Calculated properties

crystal & symmetry & case & method & result \\
\hline
Zn$_{2}$MgCd$_{3}$Se$_{5}$Te & Cm & - & MS0 & calculated band gap 1.3 eV \\
(010) Ga$_{3}$In$_{2}$PAs$_{4}$ surface & Imm2 & 10.2 Å thick film & PBEsol & ionization energy 4.9 eV \\
AgPdZr & P4/nmm & Hf$_{Zr}$ center, site fraction 1/8 & v2-sregTM & density of states within about 0.4 eV of the Fermi level 0.630 states/eV per atom \\
(100) Zn$_{7}$Mg$_{2}$Sr$_{3}$ surface & C2/m & 9.3 Å thick film & PBEsol & surface energy 0.7 J/m² \\